Simulation summary

Crystal	Space group	System	Theory	Remark	Result
Ba1 Ca1 Ge2 Zn2	P-3m1	-	PET-OMat-S (machine-learned potential)	-	volume per atom 24.9 Å³ per atom
sodium cadmium phosphate	I-4	ε_biax = -3% in the (100) plane	r2SCAN	-	length of lattice vector c 7.396 Å; density ρ 3.662 g/cm3; nearest-neighbor distance averaged over all atoms 1.731 Å; shortest center-to-vertex distance in the Na coordination polyhedron 2.242 Å; maximum first-shell bond length around sodium 2.270 Å; perpendicular strain ε⊥ along the (100) normal 2.968 %
Bi1 C2 O3	C2/m	(100) in-plane biaxial strain of -2.4%, no out-of-plane cell relaxation	G0W0+BSE	-	Eb (lowest direct exciton) 1.469 eV; n at 589 nm including e–h interaction 2.206
Hf2 S4 Se2 Zr1	P3m1	-	MACE-MPA-0+D3(BJ) (machine-learned potential)	-	frequency of the lowest Γ-point optical mode (negative values denote imaginary frequencies) 18.13 cm⁻¹
Zr2As	I4/mmm	at 8 GPa	PBEsol	without LO-TO splitting	highest optical phonon frequency at Γ 292 cm⁻¹
Cr1 Cu5	Cmmm	-	optB88-vdW	not the ground state; doubtful: it includes the strain energy of another functional's geometry	E_form 0.15 eV atom⁻¹
hexagonal close-packed calcium	-	-	SCAN+rVV10	-	DOS within ~0.4 eV of EF 1.345 states/eV per atom
Hf2 Nb1 Sb1	P4/mmm	-	HISS	-	calculated VBM–CBM gap 0.00 eV